Calculations on TlAl7Cr7GeSb8O48 (Cmm2) with r2SCAN+U (remark: the magnetic order is undecided) yield a magnetization M of 0.2 μB per atom. Calculations on the (021) surface of Na2ZrSnS4 (P2/c) with r2SCAN+rVV10 yield a γ_surf of 0.5 J/m². With PBEsol, we obtain for a neutral N vacancy in Eu4Hf13N21 (C2/m) (N-rich) a formation energy E_f of 0.7 eV. Calculations on Ti4Os5Ge(31-2) (C2/m) with r2SCAN yield a γ_surf of 2.9 J/m².